First-principles data

Calculations on AlH3(N(CH3)3) adsorbate on Ru(0001) predosed with 11.8 F per square nanometre (in-plane cell area 1.02 nm²) with RPBE//rev-vdW-DF2 (remark: the same calculation in rev-vdW-DF2 missed its lab check on clean surfaces; an adsorbed state may be short-lived; it may split as it lands) yield an adsorption energy (negative if bound) of -3.09 eV.
With RPBE//rev-vdW-DF2, we obtain for Cu(hfac)(cod) adsorbed on Al-terminated θ-CuAl2(001) precovered with 21.9 Cu per nm² (1.83 nm² cell, cod: 1,5-cyclooctadiene, hfac: hexafluoroacetylacetonate) (remark: the same calculation in rev-vdW-DF2 missed its lab check on clean surfaces; the surface itself rearranges; the layer rearranges into a lower form than its reference; an adsorbed state may be short-lived; it may split as it lands; the layer is metastable) an adsorption energy (negative if bound) of 0.22 eV.
Calculations on Si2H6 adsorption on isolated single-layer h-BN without a substrate (coverage 0.74 × 10¹⁴ cm⁻², molecular state) with rev-vdW-DF2//r2SCAN+rVV10 (remark: not checked against measurements) yield an adsorption energy (negative if bound) of -0.28 eV.
Calculations on HfCp(NMe2)3 adsorbed on hydroxylated bixbyite In2O3(111), with 3.4 bridging OH per nm² (coverage 0.56 × 10¹⁴ cm⁻², molecular state) with ωB97M-V//r2SCAN+rVV10 (remark: not checked against measurements; a bond of the surface opens) yield an adsorption energy (negative if bound) of -1.60 eV.
With RPBE//rev-vdW-DF2, we obtain for atomic Cl on mixed-terminated (Al/Ni) NiAl(110) precovered with 5.3 C2H5 species per nm² (in-plane cell area 0.94 nm²) (remark: the same calculation in rev-vdW-DF2 missed its lab check on clean surfaces; the layer rearranges into a lower form than its reference) an adsorption energy (negative if bound) of -2.66 eV and a change in adsorption energy from the clean surface (positive if weaker) of 0.11 eV.
Calculations on MoO2F2 adsorbed on Mo(110) precovered with 10.7 O per nm² (1.12 nm² cell) with rev-vdW-DF2 (remark: this method missed its lab check on clean surfaces; the layer rearranges into a higher form than its reference, and a lower one may exist; the layer has a lower arrangement that the search missed) yield an adsorption energy (negative if bound) of -2.51 eV.
With RPBE-D3//r2SCAN+rVV10, we obtain for GaMe3 adsorbed on hydroxylated α-Al2O3(1-102), with 4.1 terminal OH and 4.1 bridging OH per nm² (coverage 0.82 per nm², intact) (remark: not checked against measurements) an adsorption energy (negative if bound) of -1.04 eV.
With r2SCAN+rVV10//rev-vdW-DF2, we obtain for SiCl4 on CoSi2(111), Si termination, precovered with 3.4 (EtCp) per nm² (in-plane cell area 1.49 nm²) (remark: the same calculation in rev-vdW-DF2 missed its lab check on clean surfaces; the layer has a lower arrangement that the search missed) an adsorption energy (negative if bound) of -0.39 eV.
With r2SCAN+rVV10, we obtain for ClF3 adsorbed on chlorinated monoclinic HfO2(-111), with 2.3 terminal Cl and 6.9 bridging Cl per nm² (coverage 0.76 per nm², intact) (remark: not checked against measurements; partly dissociated, with a bond stretched by over 18%; at best metastable, as a reacted form is lower in r2SCAN+rVV10) an adsorption energy (negative if bound) of -0.71 eV.
Calculations on Rh(acac)3 adsorbed on Rh(211) precovered with 0.6 CH3 per nm² (1.78 nm² cell, acac: acetylacetonate) with rev-vdW-DF2 (remark: this method missed its lab check on clean surfaces) yield an adsorption energy (negative if bound) of -2.82 eV and a change in adsorption energy from the clean surface (positive if weaker) of 0.01 eV.
With RPBE-D3//r2SCAN+rVV10, we obtain for CO adsorbed on Ge(110), with one H on each top Ge atom (coverage 0.74 per nm², intact) (remark: not checked against measurements) an adsorption energy (negative if bound) of -0.11 eV.
Calculations on adsorbed ZrCl4 on Si(111):F with every surface Si site bearing one F (coverage 0.87 × 10¹⁴ cm⁻², molecular state) with RPBE-D3//r2SCAN+rVV10 (remark: not checked against measurements; an idealized termination; at best metastable, as a reacted form is lower in r2SCAN+rVV10) yield an adsorption energy (negative if bound) of -0.25 eV.
Calculations on adsorbed acacH on Ir(100) (Hacac: acetylacetone (enol)) with rev-vdW-DF2 (remark: this method missed its lab check) yield an adsorption energy (negative if bound) of -2.25 eV and a formation energy (against CH4(g), H2O(g) and H2(g)) of 3.05 eV.
Calculations on AlH(CH3)2 adsorbed on the Al-terminated (100) face of RuAl after preadsorption of 11.2 CO species per nm² (in-plane cell area 1.07 nm²) with r2SCAN+rVV10//rev-vdW-DF2 (remark: the same calculation in rev-vdW-DF2 missed its lab check on clean surfaces; an adsorbed state may be short-lived) yield an adsorption energy (negative if bound) of -0.33 eV.
Calculations on NiCp2 adsorbed on Ni/Si-terminated NiSi(111) precovered with 3.9 I per nm² (1.54 nm² cell) with rev-vdW-DF2 (remark: this method missed its lab check on clean surfaces) yield an adsorption energy (negative if bound) of -1.46 eV and a change in adsorption energy from the clean surface (positive if weaker) of 0.44 eV.
With r2SCAN+rVV10, we obtain for hexafluoroacetylacetone (enol form) adsorbed on clean In0.5Ga0.5As(110) (coverage 0.69 × 10¹⁴ cm⁻², molecular state) (remark: this method missed its lab check; the alloy is an ordered stand-in) an adsorption energy (negative if bound) of -1.13 eV.
Calculations on CO on amorphous Si3N4 (4.3 F and 4.3 NH per nm²) (coverage 0.86 × 10¹⁴ cm⁻², molecular state) with r2SCAN+rVV10 (remark: not checked against measurements; one small patch, and a learned potential made the glass; the surface is metastable, as it has a lower form; at best metastable, as a reacted form is lower in r2SCAN+rVV10) yield an adsorption energy (negative if bound) of -0.25 eV.
Calculations on PH3 adsorbate on graphite(0001) (coverage 0.77 × 10¹⁴ cm⁻², molecular state) with rev-vdW-DF2//r2SCAN+rVV10 (remark: not checked against measurements) yield an adsorption energy (negative if bound) of -0.20 eV.
With HSE06-D3//r2SCAN+rVV10, we obtain for acetic acid adsorbed on hydroxylated monoclinic ZrO2(001), with 7.5 bridging OH per nm² (coverage 0.93 per nm², intact) (remark: not checked against measurements; at best metastable, as a reacted form is lower in r2SCAN+rVV10) an adsorption energy (negative if bound) of -1.27 eV.
Calculations on SiH3CH3 on Co/Si-terminated CoSi(100) with 3.4 preadsorbed CO per nm² (in-plane cell area 1.17 nm²) with optB88-vdW//rev-vdW-DF2 (remark: the same calculation in rev-vdW-DF2 missed its lab check on clean surfaces) yield an adsorption energy (negative if bound) of -1.33 eV.
With ωB97M-V//r2SCAN+rVV10, we obtain for Cl2 adsorbed on Si0.5Ge0.5(100) terminated by OH at every dimer Si and H at every dimer Ge, on alternating sides of the row (coverage 0.82 × 10¹⁴ cm⁻², molecular state) (remark: not checked against measurements; one random arrangement of the alloy; at best metastable, as a reacted form is lower in r2SCAN+rVV10) an adsorption energy (negative if bound) of -0.31 eV.
With rev-vdW-DF2//r2SCAN+rVV10, we obtain for EtOH adsorbed on GaN(0001), with three F for every four top Ga atoms (coverage 0.95 × 10¹⁴ cm⁻², molecular state) (remark: not checked against measurements; the slab has an unscreened polarization field; a bond of the surface opens) an adsorption energy (negative if bound) of -1.84 eV.
Calculations on SiH3CH3 adsorbed on Si-terminated PtSi(011) (axes b < a < c) precovered with 17.7 Pt per nm² (in-plane cell area 1.58 nm²) with rev-vdW-DF2 (remark: this method missed its lab check on clean surfaces; an adsorbed state may be short-lived; it may split as it lands) yield an adsorption energy (negative if bound) of -0.40 eV and a change in adsorption energy from the clean surface (positive if weaker) of -0.09 eV.
With rev-vdW-DF2, we obtain for Al(C2H5)3 adsorbed on Al/Sc-terminated Al3Sc(111) precovered with 2.5 Me-amd per nm² (2.03 nm² cell, Me-amd: N,N'-dimethylacetamidinate) (remark: this method missed its lab check on clean surfaces; the layer rearranges into a higher form than its reference, and a lower one may exist) an adsorption energy (negative if bound) of -0.79 eV.
Calculations on EtOH adsorbed on α-quartz SiO2(0001) with 9.7 F per nm² (coverage 0.70 × 10¹⁴ cm⁻², molecular state) with r2SCAN+rVV10 (remark: not checked against measurements) yield an adsorption energy (negative if bound) of -0.52 eV.
Calculations on atomic N adsorbed on AlN(0001), with three F for every four top Al atoms (surface coverage 1.00 /nm²) with rev-vdW-DF2//r2SCAN+rVV10 (remark: not checked against measurements; the slab has an unscreened polarization field; a bond of the surface opens) yield an adsorption energy (negative if bound) of -2.69 eV and an adsorption energy (against half a free N2 molecule) of 2.46 eV.
Calculations on CO on InP(100) (2×2) with P dimers each bearing a single H (coverage 0.72 × 10¹⁴ cm⁻², molecular state) with HSE06-D3//r2SCAN+rVV10 (remark: not checked against measurements; at best metastable, as a reacted form is lower in r2SCAN+rVV10; a bond of the surface opens) yield an adsorption energy (negative if bound) of -0.07 eV.
With RPBE//rev-vdW-DF2, we obtain for CH3 adsorbed on Si-terminated tetragonal WSi2(112) precovered with 4.8 CH3 per nm² (in-plane cell area 1.24 nm²) (remark: the same calculation in rev-vdW-DF2 missed its lab check on clean surfaces) an adsorption energy (negative if bound) of -0.89 eV and a change in adsorption energy from the clean surface (positive if weaker) of 1.65 eV.
Calculations on Zr(NEtMe)4 adsorbed on a free monolayer of WS2 (coverage 0.72 × 10¹⁴ cm⁻², molecular state) with HSE06-D3//r2SCAN+rVV10 (remark: not checked against measurements) yield an adsorption energy (negative if bound) of -1.29 eV.
Calculations on SiMe2(NMe2)2 adsorbed on fluorinated rutile TiO2(110), with 5.2 terminal F and 5.2 bridging F per nm² (coverage 0.87 per nm², intact) with rev-vdW-DF2//r2SCAN+rVV10 (remark: not checked against measurements; the gap nearly closes, so it's sensitive to the cell and method; depends on the slab's thickness; the surface is metastable, as it has a lower form) yield an adsorption energy (negative if bound) of -1.17 eV.
Calculations on AlI3 adsorbed on Al-terminated γ-TiAl(110) precovered with 3.7 CH3CH(CH3)O per nm² (in-plane cell area 1.37 nm²) with r2SCAN+rVV10//rev-vdW-DF2 (remark: the same calculation in rev-vdW-DF2 missed its lab check on clean surfaces; the surface itself rearranges; the layer rearranges into a higher form than its reference, and a lower one may exist; it may split as it lands; the search may have missed a lower arrangement of the layer; the slab's lower magnetic state isn't used) yield an adsorption energy (negative if bound) of -0.99 eV.
Calculations on Ta(NMe2)5 adsorbed on bare GaAs(110) (coverage 0.74 × 10¹⁴ cm⁻², molecular state) with HSE06-D3//r2SCAN+rVV10 (remark: the same calculation in r2SCAN+rVV10 missed its lab check) yield an adsorption energy (negative if bound) of -1.66 eV.